Simulation summary

When gaseous TiH(OMe)3 is calculated with PBE0-D3(BJ), the d(Ti-H), centre to ligand is 1.700 Å, the d(Ti-O), centre to ligand is 1.771 Å, the intrinsic atomic orbital charge on the central Ti is 1.35 e and the Bader charge of the central Ti atom is 2.19 e.
We ran ωB97X-D3(BJ) on the vapor-phase ligand metathesis of TiF4 with AlH3 giving TiHF3 and AlH2F and found that its d(Ti–H) of the new bond in the first product is 1.67 Å, its first-product Mayer bond order for the newly created Ti–H bond is 0.97, its Ti Hirshfeld charge (first product) is 0.75 e, its interatomic distance R(Al-F) of the newly created bond in the second product is 1.66 Å, its Mayer bond order between the newly bonded Al and F atoms in the second product is 1.08 and its Al Hirshfeld charge (product 2) is 0.61 e.